Computed values

[r2SCAN+rVV10] cubic Ir1 Ta7 (Pm-3, cubic): density of states within about 0.2 eV of the Fermi level = 0.793 states/eV per atom
[LDA] tetragonal Fe1 Ti4 Zn1 (P4/mmm, tetragonal): density of states within about 0.2 eV of the Fermi level = 0.693 states/eV per atom
[LDA] tetragonal indium bismuthide (InBi) (P4/nmm, tetragonal), -2% axial strain in the [110] direction (remark: doubtful: the k-mesh, or the interpolation on it, may be too coarse): density of states within about 0.2 eV of the Fermi level = 0.262 states/eV per atom, mean Fermi velocity = 5.938 10⁵ m/s
[r²SCAN] tetragonal Nb3 Ni1 Ru4 (I4/mmm, tetragonal): density of states within about 0.2 eV of the Fermi level = 0.766 states/eV per atom, spin polarisation near the Fermi level = -70.47 %, largest spin moment on one atom = 0.443 μB
[vdW-DF-cx] TaWRuNi5 (Amm2): density of states within about 0.2 eV of the Fermi level = 0.674 states/eV per atom
[WC] η-AuSn4 (Ccce, orthorhombic), +2% axial strain in the [010] direction: density of states within about 0.2 eV of the Fermi level = 0.454 states/eV per atom
[r²SCAN] tetragonal Pt5 Sb1 Sc1 (P4/mmm, tetragonal): density of states within about 0.2 eV of the Fermi level = 0.155 states/eV per atom
[AM05] trigonal Nb5 Zr4 (P-3m1, trigonal), lattice fixed to that of Ta4Nb5: density of states within about 0.2 eV of the Fermi level = 1.706 states/eV per atom